| crystal | space group | functional | result |
|---|---|---|---|
| Ba$_2$YAuPb$_2$ | #115 | DFT-PBE | calculated density 7.73 g/cm³; decomposition energy (negative if stable) 114 meV per atom; atomization energy per atom 3.40 eV atom⁻¹; N(E$_F$) 0.07 per eV per atom |
| gold monoiodide | #141 | hybrid DFT (HSE06) | calculated E$_g$ (direct) 2.99 eV |
| β-sodium azide | - | DFT (r2SCAN) | mean atomic volume 14.2 Å³/atom |
| verneite (Na$_2$Ca$_3$Al$_2$F$_{14}$) | - | at 0 K, r2SCAN | maximum clamped Pockels coefficient r^S 0.33 pm/V; largest n³r at constant strain 0.90 pm/V; best-direction ratio of clamped n³r to the dielectric constant along the field 0.13 pm/V |
| Na$_2$Mg$_{11}$Ga$_6$ | #166 | DFT (r2SCAN) | flat-surface solar absorptance 22 %; Q$_{LSP}$ (−ε′/ε″) at 350 nm 2.14; 350 nm reflectivity 79 %; visible light transmittance of a film 10 nm thick 19 %; ΔR between polarizations at 350 nm 8 points; intermediate principal plasma energy normalized to the largest 0.85 |
| Li$_4$Mg$_2$Pd$_3$Si$_3$ | #156 | DFT (r2SCAN) | calculated density 4.80 g/cm³; decomposition energy (negative if stable) 6 meV per atom; atomization energy per atom 3.52 eV atom⁻¹; N(E$_F$) 0.29 per eV per atom |
| SrZnGe$_2$O$_6$ | #12 | hybrid DFT (HSE06) | E$_{form}$ -1.97 eV atom⁻¹ |
| PbZnI4 | Cm | the learned potential PET-MAD, at its own relaxed structure and not DFT's | volume of the structure optimised with an ML potential alone 42.82 Å³/atom; ML-potential formation energy at its own relaxed geometry -0.701 eV atom⁻¹; E$_{hull}$ (ML potential only, no DFT relaxation) 41 meV per atom |